compound  symmetry  case  method  remark  formation energy [eV]
cubic NiSi$_2$  No. 225  neutral vacancy on the Si sublattice (VSi), with pure silicon as the reservoir for the removed atom  PBEsol on rescaled r2SCAN geometries  not checked against measurements  0.80
NbSi2  P6222  neutral Nb vacancy, removed Nb referred to the pure element  r2SCAN+rVV10 on rescaled r2SCAN geometries  not checked against measurements  4.06
NbB2  P6/mmm  neutral B vacancy, removed B referred to the pure element  PBEsol on rescaled r2SCAN geometries  not checked against measurements; the real crystal is probably full of vacancies, unlike this ideal one  0.37